Task: estimate the r²SCAN+rVV10 result for Ti-doped t-Hf0.5Zr0.5O2 (P42/nmc, 6.25% Ti on cation sites) (polar-phase (111) in-plane lattice, ε∥ = +3%, this phase in its lowest-energy epitaxial orientation, single quasirandom Hf15Zr15Ti2O64 supercell) (remark: the tetragonal cell is distorted, and is tetragonal only on average).
Answer: Bader charge of Ti (average) 2.35 e, Bader charge of Hf (average) 2.73 e, Bader charge of Zr (average) 2.69 e and Bader charge of O (average) -1.34 e

Q: What does r²SCAN+rVV10 give for antipolar orthorhombic Pbca HfO2 with a titanium cation fraction of 6.25% (polar-phase (001) in-plane lattice, ε∥ = -1%, this phase in its lowest-energy epitaxial orientation, single quasirandom Hf30Ti2O64 supercell)?
A: The Bader charge of Ti (average) is 2.36 e, the Bader charge of Hf (average) is 2.73 e and the Bader charge of O (average) is -1.35 e.

Task: estimate the r²SCAN+rVV10 result for polar orthorhombic ZrO2 with Ti substituting for 6.25% of the cations ((111) film, -2% epitaxial strain, one Zr30Ti2O64 SQS supercell).
Answer: Bader charge of Ti (average) 2.35 e, Bader charge of Zr (average) 2.69 e and Bader charge of O (average) -1.33 e

Q: What does DFT-r2SCAN give for TiN (space group Fm-3m, no. 225)?
A: The mean Bader charge on titanium is 1.81 e and the mean Bader charge on nitrogen is -1.81 e.

Task: estimate the r²SCAN+rVV10 result for polar orthorhombic HfO2 with Ti substituting for 12.5% of the cations (fully relaxed, single Hf28Ti4O64 SQS).
Answer: Bader charge of Ti (average) 2.36 e, Bader charge of Hf (average) 2.73 e and Bader charge of O (average) -1.34 e

Task: estimate the r²SCAN+rVV10 result for titanium-doped o-HfO2 (Pbcn), dopant content 25% of cation sites (fully relaxed, single Hf24Ti8O64 SQS).
Answer: Bader charge of Ti (average) 2.37 e, Bader charge of Hf (average) 2.73 e and Bader charge of O (average) -1.32 e